First-principles data

Within rev-vdW-DF2, LaIn$_{3}$ (Pm$\bar{3}$m) (remark: doubtful: the k-mesh, or the interpolation on it, may be too coarse) is found to have a density of states within about 0.2 eV of the Fermi level of 0.523 states/eV per atom and a mean Fermi velocity of 5.993 10⁵ m/s.